compound  space group  system  method  remark  E<sub>a</sub> of the net-transport (non-tracer) diffusivity of Ca along b at 300 °C [eV]  log₁₀(D<sub>b</sub> / cm² s⁻¹) for net Ca transport at 100 °C (non-tracer)  log₁₀(D<sub>b</sub> / cm² s⁻¹) for net Ca transport at 300 °C (non-tracer)  log₁₀(D<sub>b</sub> / cm² s⁻¹) for net Ca transport at 400 °C (non-tracer)
CaSi  Cmcm, no. 63  0.2 at.% excess Ca  PBEsol + transition-state theory with r²SCAN vibrations  the same calculation in r2SCAN missed its lab check on diffusion in compounds; a lower path may exist  3.09  -44.1  -29.4  -25.4